Simulation summary

According to r2SCAN, orthorhombic La1 Pd1 in Cmcm has a net magnetic moment μ of 0.00 μB per atom. According to Ziman's formula (on r²SCAN's electron-phonon coupling, with PBEsol's spin-orbit correction), orthorhombic Al1 Hg1 Sr1 in Imm2 has a (1/ρ)(dρ/dT) of the phonon-limited resistivity at 300 K in r2SCAN with any SOC correction of 0.355 % per K. At the PBEsol level, monoclinic Co1 La4 Sn1(601̄) in C2/m (ISPIN = 1) (remark: perhaps lowered by a distortion) shows a γ_surf of 0.84 J/m². According to HSE06, rhombohedral In2 Te6 Zn3 in R3 has a 300 K lattice thermal conductivity (LTC) along a from the Peierls–Boltzmann equation using HSE06 of 2.90 W/mK, a HSE06 phonon thermal conductivity in the b direction at 300 K from Boltzmann transport theory of 2.90 W/mK, a BTE-predicted c-direction phonon thermal conductivity κ_ph at 300 K in HSE06 of 3.15 W/mK, a HSE06 BTE mean free path Λ_50 at 50% thermal conductivity accumulation at 300 K of 96.8 nm, a direction-averaged LTC in the isotopically pure limit at 300 K (phonon BTE at the HSE06 level) of 3.01 W/mK and a 4ph share of the total scattering rate of heat-carrying phonons at 300 K (HSE06 phonon BTE) of 9.0 %. According to r²SCAN+rVV10, a (310)-oriented surface of ferrite (Fe) has a γ_surf of 2.80 J/m². As measured, Fe (Im-3m) has a mean surface energy of 1.95 J/m². At the r2SCAN level, tetragonal Ge1 O4 Si1(123) in I4̄ (remark: may be polar) shows a γ_surf of 1.73 J/m². At the Boltzmann equation in r²SCAN level, Al6IrO12 in R-3 shows a ratio of coherence conductivity κ_c to total lattice thermal conductivity κ_L at 300 K (BTE with the r2SCAN functional) of 9.80 % and a mean relative phonon linewidth at 300 K (r2SCAN) of 1.8 %. At the r²SCAN's bands fitted to HSE06's (with spin-orbit coupling) level, orthorhombic Pd1 S1 Se1 in P2₁2₁2₁ (temperature: 600, bands: hse06, doping: 19) shows a bandgap of the input band structure (HSE06 with spin-orbit coupling, negative if the bands overlap) of 0.83 eV.